DFT results

Calculations on the H<sub>i</sub>-Al<sub>Si</sub> associate in HfSiO<sub>4</sub> (hafnium silicate) in I4<sub>1</sub>/amd (charge +1, spin 1/2, about C1 symmetry, nucleus: Al with 4 O at 1.68 to 1.81 Å, part of the defect, 1.81 Å from the atom with the most spin) with hybrid DFT (HSE06) (remark: the isotropic part lacks core polarization) yield a smallest-magnitude principal value of the ²⁷Al hyperfine tensor of -17.8 MHz, an aluminum-27 A-tensor principal value ranked second by magnitude of -21.8 MHz and a largest-magnitude principal value of the ²⁷Al hyperfine tensor of -22.6 MHz.
Calculations on Y on Al's site next to interstitial N in wurtzite AlN in P63mc (charge +1, spin 1, about C1 symmetry, nucleus: Al with 4 N at 1.84 to 1.88 Å, 2.75 Å from the atom with the most spin) with hybrid DFT (HSE06) (remark: the isotropic part lacks core polarization) yield a smallest-magnitude principal value of the ²⁷Al hyperfine tensor of 23.4 MHz, an aluminum-27 A-tensor principal value ranked second by magnitude of 23.8 MHz and a largest-magnitude principal value of the ²⁷Al hyperfine tensor of 39.3 MHz.
With hybrid DFT (HSE06), we obtain for the Hf<sub>Al</sub>-Hf<sub>Al</sub> associate in sapphire (alumina) (charge +1, spin 1/2, about D3 symmetry, nucleus: Al with 6 O at 1.81 to 2.00 Å, 2.92 Å from the atom with the most spin, mean of 6 alike) (remark: the isotropic part lacks core polarization) a smallest-magnitude principal value of the ²⁷Al hyperfine tensor of 3.50 MHz, an aluminum-27 A-tensor principal value ranked second by magnitude of 3.69 MHz and a largest-magnitude principal value of the ²⁷Al hyperfine tensor of 4.77 MHz.
With hybrid DFT (HSE06), we obtain for Al on Ga's site next to Ca on Ga's site in beta-Ga2O3 in C2/m (charge +1, spin 1, on the Ga site with 6 O at a mean 2.00 Å and the Ga site with 6 O at a mean 2.00 Å, about C1 symmetry, nucleus: Al with 6 O at 1.88 to 1.96 Å, part of the defect, 5.24 Å from the atom with the most spin) (remark: the isotropic part lacks core polarization) a smallest-magnitude principal value of the ²⁷Al hyperfine tensor of -7.10 MHz, an aluminum-27 A-tensor principal value ranked second by magnitude of -8.92 MHz and a largest-magnitude principal value of the ²⁷Al hyperfine tensor of -9.04 MHz.